First-principles data

Co5Fe4 [I4/mmm] by DFT (PBEsol) -> shear modulus of elasticity 103 GPa, Young's modulus (Y) 268 GPa
C4N4PtRb2 [Imma] by r2SCAN+rVV10 -> shear modulus of elasticity 7 GPa, Young's modulus (Y) 18 GPa
DyGa [Cmcm] by r2SCAN+rVV10 -> shear modulus of elasticity 49 GPa, Young's modulus (Y) 121 GPa
HfNbNi6 [Pmm2] by r2SCAN meta-GGA -> shear modulus of elasticity 79 GPa, Young's modulus (Y) 212 GPa
Fe13Mn17O40 [P-1] by r2SCAN+U -> shear modulus of elasticity 58 GPa, Young's modulus (Y) 157 GPa
Cu2CdGeTe2Se2 [Fmm2] by r2SCAN+rVV10 -> shear modulus of elasticity 23 GPa, Young's modulus (Y) 61 GPa
CoSc2Zn [P4/mmm] by r2SCAN meta-GGA -> shear modulus of elasticity 53 GPa, Young's modulus (Y) 132 GPa
BaCdGeTe4 [Ama2] by r2SCAN meta-GGA -> shear modulus of elasticity 12 GPa, Young's modulus (Y) 30 GPa
Pb8RuSn7Te16 [Cm] by r2SCAN+rVV10 -> shear modulus of elasticity 21 GPa, Young's modulus (Y) 52 GPa
In3La2Pt4 [Cmce] by r2SCAN meta-GGA -> shear modulus of elasticity 31 GPa, Young's modulus (Y) 86 GPa
MgHgCd2Te4 [I-4] by r2SCAN+rVV10 -> shear modulus of elasticity 13 GPa, Young's modulus (Y) 36 GPa
LaPtIn [P-62m] by r2SCAN+rVV10 -> shear modulus of elasticity 33 GPa, Young's modulus (Y) 90 GPa
Ir2Si3 [P63/mmc] by r2SCAN meta-GGA -> shear modulus of elasticity 63 GPa, Young's modulus (Y) 171 GPa
Hg3Rh2Sc3 [P-62m] by r2SCAN meta-GGA -> shear modulus of elasticity 39 GPa, Young's modulus (Y) 104 GPa
F40GaMg8Sb7 [P1] by r2SCAN meta-GGA -> shear modulus of elasticity 30 GPa, Young's modulus (Y) 75 GPa
Fe3Mg4O48P16Sr [P-1] by r2SCAN+U -> shear modulus of elasticity 37 GPa, Young's modulus (Y) 94 GPa
α-As2BaZn2 by r2SCAN meta-GGA -> shear modulus of elasticity 35 GPa, Young's modulus (Y) 87 GPa
SrMg2As2 [P-3m1] by r2SCAN+rVV10 -> shear modulus of elasticity 41 GPa, Young's modulus (Y) 97 GPa
CaF5V [C2/c] by r2SCAN meta-GGA -> shear modulus of elasticity 33 GPa, Young's modulus (Y) 87 GPa
CrSiF6 [P-1] by r2SCAN+U -> shear modulus of elasticity 25 GPa, Young's modulus (Y) 58 GPa
Lu12Ta3MoO28 [P1] by r2SCAN meta-GGA -> shear modulus of elasticity 89 GPa, Young's modulus (Y) 224 GPa
NiO3Te [Pnma] by r2SCAN+U -> shear modulus of elasticity 66 GPa, Young's modulus (Y) 166 GPa
CoGa2O4 [Fd-3m] by r2SCAN+U -> shear modulus of elasticity 81 GPa, Young's modulus (Y) 214 GPa
CMnN2 [R-3m] by r2SCAN+rVV10 -> shear modulus of elasticity 30 GPa, Young's modulus (Y) 83 GPa
As7Ge4InRb2 [Pmn21] by r2SCAN+rVV10 -> shear modulus of elasticity 16 GPa, Young's modulus (Y) 41 GPa
anti-ThCr2Si2-type BiLa2O2 by r2SCAN meta-GGA -> shear modulus of elasticity 32 GPa, Young's modulus (Y) 82 GPa
HfPd3 [Pm-3m] by r2SCAN meta-GGA -> shear modulus of elasticity 91 GPa, Young's modulus (Y) 237 GPa
Co2Pd3 [R-3m] by r2SCAN meta-GGA -> shear modulus of elasticity 69 GPa, Young's modulus (Y) 182 GPa
RhScZn [Cmcm] by r2SCAN meta-GGA -> shear modulus of elasticity 46 GPa, Young's modulus (Y) 122 GPa
DyZnGa [P63/mmc] by r2SCAN meta-GGA -> shear modulus of elasticity 63 GPa, Young's modulus (Y) 151 GPa
Y4N2Se2S [C2/m] by r2SCAN meta-GGA -> shear modulus of elasticity 43 GPa, Young's modulus (Y) 110 GPa
Fe4Ge7Sc4 [I4/mmm] by r2SCAN meta-GGA -> shear modulus of elasticity 74 GPa, Young's modulus (Y) 182 GPa